{"compound": "TaPt2 (1 1 0) surface", "space_group": "#139", "system": "11.9 Å film", "method": "rMS-RPBEl", "electronic DOS in a window of about ±0.2 eV centered on the Fermi energy [states/eV per atom]": 0.492}
{"compound": "Mg4ZnIn5 (1 0 1) surface", "space_group": "#123", "system": "9.4 Å film", "method": "DFT-PBEsol", "electronic DOS in a window of about ±0.2 eV centered on the Fermi energy [states/eV per atom]": 0.386}
{"compound": "RbPdF6", "system": "film with its surfaces parallel to the (11-20) planes, about 8 Å thick (on the ordered crystal's own axes), with Cl for the outermost F", "method": "DFT-r2SCAN", "remark": "doubtful: the average over energy may be far from the value at the Fermi level itself, and can even change the other way", "electronic DOS in a window of about ±0.2 eV centered on the Fermi energy [states/eV per atom]": 0.699}
{"compound": "Zr2IrPtSi2 (1 0 0) surface", "space_group": "#31", "system": "7.8 Å film", "method": "r2SCAN+SOC", "electronic DOS in a window of about ±0.2 eV centered on the Fermi energy [states/eV per atom]": 0.655}
{"compound": "zirconium ditelluride (ZrTe2)", "space_group": "#12", "system": "(0 1 0)-oriented surface, 7.7 Å film", "method": "vdW-DF3-opt1", "electronic DOS in a window of about ±0.2 eV centered on the Fermi energy [states/eV per atom]": 0.613}
{"compound": "Ta2Ru5As", "space_group": "Pbam", "system": "(100) surface, 5.4 Å film", "method": "r2SCAN+D3(BJ)-ATM", "electronic DOS in a window of about ±0.2 eV centered on the Fermi energy [states/eV per atom]": 0.878}
{"compound": "Ta5WMo6 (0 0 1) surface", "space_group": "#71", "system": "6.8 Å film", "method": "HISS", "electronic DOS in a window of about ±0.2 eV centered on the Fermi energy [states/eV per atom]": 0.871}
{"compound": "Hf2ZrNbN4", "space_group": "I-4m2", "system": "(100) surface, 11.2 Å film", "method": "DFT-r2SCAN", "electronic DOS in a window of about ±0.2 eV centered on the Fermi energy [states/eV per atom]": 0.343}
{"compound": "vanadium monoboride (VB)", "space_group": "#62", "method": "DFT-r2SCAN", "electronic DOS in a window of about ±0.2 eV centered on the Fermi energy [states/eV per atom]": 0.261}
{"compound": "CoNiCuAl (1 1 0) surface", "space_group": "#216", "system": "7.9 Å film", "method": "DFT-r2SCAN", "electronic DOS in a window of about ±0.2 eV centered on the Fermi energy [states/eV per atom]": 0.516, "spin polarization near the Fermi level [%]": -20.59, "max. atomic spin moment ms [μB]": 1.576}
{"compound": "Ni5Cu (1 1 0) surface", "space_group": "#123", "system": "5.2 Å film", "method": "DFT-HSE06", "remark": "doubtful: the cells may be in different spin or electronic states, so their differences needn't come from the stated change", "electronic DOS in a window of about ±0.2 eV centered on the Fermi energy [states/eV per atom]": 0.164, "spin polarization near the Fermi level [%]": 22.56, "max. atomic spin moment ms [μB]": 1.019}
{"compound": "LaY2In3", "space_group": "P4/mmm", "system": "(110) surface, 5.3 Å film", "method": "DFT-r2SCAN", "electronic DOS in a window of about ±0.2 eV centered on the Fermi energy [states/eV per atom]": 0.986}
{"compound": "Ge2C (1 1 0) surface", "space_group": "#141", "system": "11.0 Å film", "method": "r2SCAN+rVV10", "electronic DOS in a window of about ±0.2 eV centered on the Fermi energy [states/eV per atom]": 0.256}
{"compound": "WRh2", "space_group": "I41/amd", "system": "(001) surface, 22.9 Å film", "method": "SG4", "electronic DOS in a window of about ±0.2 eV centered on the Fermi energy [states/eV per atom]": 0.779}
{"compound": "Sc5Se4S (1 1 0) surface", "space_group": "#87", "system": "12.0 Å film", "method": "r2SCAN+SOC", "electronic DOS in a window of about ±0.2 eV centered on the Fermi energy [states/eV per atom]": 0.486}
{"compound": "Zr2TiN (1 0 0) surface", "space_group": "#71", "system": "9.9 Å film", "method": "DFT-PBEsol", "electronic DOS in a window of about ±0.2 eV centered on the Fermi energy [states/eV per atom]": 0.921}
{"compound": "MgY3Ir3Zn2", "space_group": "Amm2", "system": "(010) surface, 12.2 Å film", "method": "HSE12s", "electronic DOS in a window of about ±0.2 eV centered on the Fermi energy [states/eV per atom]": 0.339}
{"compound": "LaGa3", "space_group": "C2/m", "system": "(001) surface, 20.8 Å film", "method": "DFT-PBEsol", "electronic DOS in a window of about ±0.2 eV centered on the Fermi energy [states/eV per atom]": 0.314}
{"compound": "Pd3Se2 (1 0 0) surface", "space_group": "#63", "system": "3.6 Å film", "method": "DFT (LDA)", "electronic DOS in a window of about ±0.2 eV centered on the Fermi energy [states/eV per atom]": 0.432}
{"compound": "Y5CuGa4", "space_group": "#123", "method": "DFT (LDA)", "electronic DOS in a window of about ±0.2 eV centered on the Fermi energy [states/eV per atom]": 0.664}
{"compound": "PtAg3 (3 1 1) surface", "space_group": "#221", "system": "4.8 Å film", "method": "DFT-HSE06", "remark": "doubtful", "electronic DOS in a window of about ±0.2 eV centered on the Fermi energy [states/eV per atom]": 0.242}
{"compound": "Ru2Ir2CuAl3 (11-20) surface", "space_group": "#166", "system": "10.5 Å film", "method": "DFT-r2SCAN", "electronic DOS in a window of about ±0.2 eV centered on the Fermi energy [states/eV per atom]": 0.832}
{"compound": "VCuAl", "system": "(001) film, about 8 Å thick, with Au for the outermost Cu", "method": "optB86b-vdW", "electronic DOS in a window of about ±0.2 eV centered on the Fermi energy [states/eV per atom]": 0.721}
{"compound": "güggenite (MgCu2O3)", "system": "(0 1 0)-oriented surface, 4.7 Å film", "method": "LDA+U", "electronic DOS in a window of about ±0.2 eV centered on the Fermi energy [states/eV per atom]": 0.936}